Crystal, Case, Functional, Remark, Result
O at the (10-11)[1-210] symmetric tilt grain boundary in hcp Ru, one solute atom per 0.66 nm², r²SCAN, not checked against measurements, "EFS^seg (interstitial site in bulk Ru, solute unmoved by the cleavage, negative = binding) -4.00 eV"
O-doped Ru(0001)/bcc Ta(110) coincidence interface, "1 solute per 0.76 nm², 6:5 surface unit cell match, twist angle 19.5°, Ta strain 0.2% and -1.8%", r²SCAN, "not checked against measurements; an idealized interface, with no sites tried inside the Ta; the conductor would break within itself first", "free-surface segregation energy from an interstitial site in bulk Ru (negative if bound), solute on the Ru fracture surface -4.25 eV"
N at the coincidence interface of Ru(0001) with TiN(001), "one solute atom per 1.01 nm², matched at 16:11 surface cells, rotated by 4.3°, TiN strained by 3.1% and -0.2%", r²SCAN, "not checked against measurements; an idealized interface, with no sites tried inside the TiN", surface segregation energy of an interstitial solute from bulk Ru onto the TiN fracture surface (< 0 when bound) -0.97 eV
boron at the coincidence interface joining Ru(0001) to β-Si3N4(0001), "solute coverage 1 atom per 1.58 nm², 25:3 coincidence cell, 30° rotation, Si3N4 strained 2.6% and 2.6%", r²SCAN, "not checked against measurements; an idealized interface, with no sites tried inside the Si3N4; includes a transfer of charge that parted faces wouldn't have", surface segregation energy of an interstitial solute from bulk Ru onto the Si3N4 fracture surface (< 0 when bound) -0.65 eV
nitrogen at the coincidence-lattice interface between Ru(0001) and the O-terminated (0001) face of α-quartz SiO2, "solute coverage 1 atom per 0.82 nm², 13:4 coincidence cell, 13.9° rotation, SiO2 strained -0.9% and -0.9%", r²SCAN, "not checked against measurements; an idealized interface, with no sites tried inside the SiO2; the fracture surfaces are metastable; the bare oxygen-rich face may have a lower form", "free-surface segregation energy from an interstitial site in bulk Ru (negative if bound), solute on the Ru fracture surface -3.13 eV"
B at the coincidence-site interface formed by Ru(0001) and WC-structure TaN(0001) with N termination, "solute coverage 1 atom per 1.01 nm², 16:13 coincidence cell, 13.9° rotation, TaN strained 2.2% and 2.2%", r²SCAN, "not checked against measurements; an idealized interface, with no sites tried inside the TaN; the fracture surfaces are metastable", surface segregation energy of an interstitial solute from bulk Ru onto the TaN fracture surface (< 0 when bound) -2.37 eV
N-doped coincidence interface between Ru(0001) and Ti(0001), "1 solute per 1.01 nm², 16:13 surface unit cell match, twist angle 13.9°, Ti strain 2.2% and 2.2%", r²SCAN, "not checked against measurements; an idealized interface, with no sites tried inside the Ti; the conductor would break within itself first", "free-surface segregation energy from an interstitial site in bulk Ru (negative if bound), solute on the Ru fracture surface -3.15 eV"
C at the coincidence-site interface formed by Ru(0001) and 3C-SiC(111) with Si termination, "solute coverage 1 atom per 0.76 nm², 4:3 coincidence cell, 30° rotation, SiC strained 1.4% and 1.4%", r²SCAN, "not checked against measurements; an idealized interface, with no sites tried inside the SiC", "free-surface segregation energy from an interstitial site in bulk Ru (negative if bound), solute on the Ru fracture surface -1.72 eV"